DFT results

Calculations on S migration by the vacancy mechanism in θ-Al2O3 [C2/m] (path: the lowest for long-range travel along one line, on O's site, paired with a vacancy of O, charge 0) with r2SCAN (remark: a rival form or path lies close; not checked against measurements) yield a migration energy Em at ΔV/V0 = -1.5% (hydrostatic) of 4.149 eV, a migration energy Em at ΔV/V0 = +1.5% (hydrostatic) of 3.932 eV, a migration energy at -2% biaxial strain in the (001) plane of 4.402 eV, a migration energy at +2% biaxial strain in the (001) plane of 3.624 eV, an activation energy for migration with uniaxial stress along [100] giving -1% strain of 4.072 eV and an activation energy for migration with uniaxial stress along [100] giving +1% strain of 4.010 eV.
Calculations on diffusion of interstitial Au in sinoite (disilicon dinitride oxide) (path: the lowest for long-range travel along one line, charge +1) with r2SCAN (remark: not checked against measurements) yield a migration energy Em at ΔV/V0 = -1.5% (hydrostatic) of 0.620 eV, a migration energy Em at ΔV/V0 = +1.5% (hydrostatic) of 0.483 eV, a migration energy at -2% biaxial strain in the (001) plane of 0.787 eV, a migration energy at +2% biaxial strain in the (001) plane of 0.367 eV, an activation energy for migration with uniaxial stress along [100] giving -1% strain of 0.560 eV and an activation energy for migration with uniaxial stress along [100] giving +1% strain of 0.539 eV.
With r2SCAN, we obtain for K migration by the interstitial mechanism in rhombohedral LaAlO3 [R-3c] (path: the lowest for long-range travel, charge +1) (remark: rough, as the host's stress is far from linear; a rival form or path lies close; not checked against measurements) a migration energy Em at ΔV/V0 = -1.5% (hydrostatic) of 1.550 eV, a migration energy Em at ΔV/V0 = +1.5% (hydrostatic) of 1.361 eV and a migration energy at +2% biaxial strain in the (001) plane of 1.210 eV.
With r2SCAN, we obtain for diffusion of interstitial Ni in α-quartz germanium dioxide (path: the lowest for long-range travel along one line, charge +2) (remark: a rival form or path lies close; the supercell may bias an open shell's anisotropy; not checked against measurements) a migration energy Em at ΔV/V0 = -1.5% (hydrostatic) of 0.142 eV, a migration energy Em at ΔV/V0 = +1.5% (hydrostatic) of 0.136 eV, a migration energy at -2% biaxial strain in the (001) plane of 0.154 eV, a migration energy at +2% biaxial strain in the (001) plane of 0.096 eV, a lowest migration barrier over all orientations with uniaxial stress along [100] giving -1% strain of 0.139 eV and a lowest migration barrier over all orientations with uniaxial stress along [100] giving +1% strain of 0.132 eV.